Simulation summary

crystal; system; functional; remark; result
SiO2-covered 4H-SiC(1-100); "Si atom (bonded to 4 O at 1.60 to 1.64 Å; 4.8 Å from the defect's centre; 4.0 Å into the amorphous SiO2 from the other interface) at interstitial C (charge 0; 5.7 Å into the amorphous SiO2 from the interface) in a stack"; HSE06 ΔSCF; "atoms' shifts narrowly missed their lab check; one small model of the interface; the frozen core made Si's shifts 12% too large in test molecules; includes this model's interface dipole"; Si 2p binding energy minus its average over interior sites of the 4H-SiC without the defect 2.57 eV
SiO2 on Si(110); "Si atom (bonded to 1 O at 1.66 Å and 3 Si at 2.32 to 2.35 Å; 4.9 Å from the defect's centre; 1.1 Å into the Si from the interface) at interstitial H (charge -1; 0.3 Å into the Si from the interface) in a stack"; r2SCAN ΔSCF on HSE06 geometries; "atoms' shifts narrowly missed their lab check; one small model of the interface; the frozen core made Si's shifts 12% too large in test molecules"; Si 2p core-level shift relative to the same atom in the defect-free structure -0.28 eV